Computed values

aluminum nitride, Ga on the Al site paired with Hf on the Al site, in its lowest form at each charge | HSE06 hybrid DFT (remark: its two charges lie on unlike sites or axes; not checked against measurements) | trap level Et − Ev (0/−): 5.02 eV | ∂(ε(0/-1) − E_VBM)/∂P: 30 meV/GPa | pressure coefficient of the energy separation from the (0/-1) level up to the CBM: 14 meV/GPa
magnesium oxide, Ga on the Mg site, net spin 1 μB at charge 0 and 0 μB at charge -1 | HSE06 hybrid DFT (remark: one charge is never the lowest (negative U)) | trap level Et − Ev (0/−): 5.45 eV | trap depth Ec − Et (0/−): 1.09 eV
Mn_Mo + H adatom pair in a suspended 2H-MoSe2 monolayer | r2SCAN+rVV10 + spin-orbit coupling (remark: the same atoms are lower as another defect; such values missed their lab check) | trap level Et − Ev (+/0): 0.24 eV | trap depth Ec − Et (+/0): 1.22 eV | absolute (+1/0) transition level (vacuum level = 0): -5.24 eV | trap level Et − Ev (0/−): 1.02 eV | trap depth Ec − Et (0/−): 0.44 eV | absolute (0/-1) transition level (vacuum level = 0): -4.46 eV
InAl3As4 [P-43m], Ir on In's site, an ordered alloy | G₀W₀@r2SCAN + r2SCAN relaxation energies (remark: spin-orbit coupling matters here, and is left out; less sure for a partly filled d or f shell; not converged with the cell's size; not checked against measurements) | trap level Et − Ev (2+/+): 0.33 eV
diamond cubic Si [Fd-3m], Au on Si's site next to interstitial vanadium (V, which isn't a vacancy), net spin 2 μB at charge 0 and 3 μB at charge -1 | HISS (remark: this method missed its lab check) | trap level Et − Ev (0/−): 0.89 eV | trap depth Ec − Et (0/−): 0.53 eV
alpha-alumina [R-3c], W on the Al site, net spin 3 μB at charge 0 and 2 μB at charge -1 | r2SCAN meta-GGA (remark: a lower state was found; this method missed its lab check) | trap level Et − Ev (0/−): 6.36 eV | trap depth Ec − Et (0/−): 0.79 eV
an adatom of F on free-standing monolayer MoS2 (2H) under 2% biaxial compression | dielectric-dependent range-separated hybrid r2SCAN (remark: such values missed their lab check) | trap level Et − Ev (+/0): 0.98 eV | trap depth Ec − Et (+/0): 2.03 eV | absolute (+1/0) transition level (vacuum level = 0): -5.59 eV | trap level Et − Ev (0/−): 1.63 eV | trap depth Ec − Et (0/−): 1.39 eV | absolute (0/-1) transition level (vacuum level = 0): -4.95 eV
tetragonal BaTiO3 [P4mm], Sr on Ti's site | HSE06 hybrid DFT (remark: the perfect host is probably unstable at 0 K; the host's gap is unsure) | trap level Et − Ev (0/2−): 0.73 eV | trap depth Ec − Et (0/2−): 2.61 eV
alpha-quartz SiO2 [P3221], N on O's site next to S on O's site, in its lowest form at each charge | DD-r2SCAN (remark: its two charges lie on unlike sites or axes; not checked against measurements) | trap level Et − Ev (0/−): 5.54 eV | ∂(ε(0/-1) − E_VBM)/∂P: 20 meV/GPa | pressure coefficient of the energy separation from the (0/-1) level up to the CBM: 109 meV/GPa
rutile germanium dioxide [P42/mnm], Bi on the Ge site | r2SCAN with HSE06 band edges (remark: spin-orbit coupling matters here, and is left out; the host's gap may be too narrow; this method missed its lab check) | trap level Et − Ev (+/0): 2.74 eV | trap depth Ec − Et (+/0): 1.02 eV | trap level Et − Ev (0/−): 3.10 eV | trap depth Ec − Et (0/−): 0.66 eV
ordered Hf0.5Zr0.5O2 [P-1], Fe on the Zr site, an ordered alloy | DD-RSH-CAM (remark: not converged with the cell's size; less sure for a partly filled d or f shell; a charge may not be stable; the carriers may be the host's own; this method missed its lab check) | trap level Et − Ev (2−/3−): 6.45 eV | trap depth Ec − Et (2−/3−): 0.08 eV
ordered Ga0.25Al0.75P [P-43m], Si interstitial defect, an ordered alloy | G₀W₀@r2SCAN + r2SCAN relaxation energies (remark: a lower state may be missing; not converged with the cell's size; not checked against measurements) | trap level Et − Ev (2+/0): 1.36 eV